DFT results

| compound | space group | case | functional | electron band mass [m₀] |
|---|---|---|---|---|
| SnGeO3 | C2/m | +1.5% biaxial strain in the (001) plane, other dimensions held | vdW-DF-cx | 0.48 |